Formula	Space group	Case	Functional	Remark	Result
Al3Ga2Zr (001)	#15	thickness t = 7.8 Å	LDA	doubtful: it includes the strain energy of another functional's geometry	surface energy 1.03 J/m2
PrKO2 (11-20)	#166	thickness t = 3.6 Å	MACE-MPA-0 (machine-learned potential)	-	surface energy 0.72 J/m2
Au2TlRbI4 (010)	#23	thickness t = 8.5 Å	r2SCAN+rVV10	-	surface energy 0.19 J/m2
Zr4N5 (001)	#12	thickness t = 6.8 Å	r2SCAN+rVV10	-	surface energy 1.63 J/m2
Ga3Al5Sb8	R3m	-	r2SCAN	-	formation energy -0.25 eV/atom
Zn2Au4LaMg (10-10)	#166	thickness t = 5.1 Å	r2SCAN	-	mean distance to the nearest neighbour 2.664 Å; distance between the film's outermost nuclei 3.989 Å; shortest distance between two atoms 2.528 Å
RhTi2N	#166	-	MACE-MPA-0 (machine-learned potential)	-	lowest optical phonon at the zone centre (negative if imaginary) 83.74 cm⁻¹
Al4AgNi3	#160	-	PBEsol+DMFT	-	largest lasting moment of a d shell in the paramagnet 0.414 μB; largest instantaneous moment of a d shell 1.030 μB; mass enhancement of the quasiparticles 2.244
MgZr3N4	I4/mmm	-	HISS	-	density of states within about 0.4 eV of the Fermi level 0.174 states/eV per atom
Cu4Ag5	#12	-	r2SCAN	-	lattice constant a 4.094 Å; lattice constant b 4.087 Å; lattice constant c 15.96 Å
NbTa3VC5	#160	-	r2SCAN	-	formation energy -0.68 eV/atom
Ni2PdCo3 (11-20)	#156	thickness t = 5.1 Å	HSE06	doubtful: it includes the strain energy of another functional's geometry	surface energy 1.37 J/m2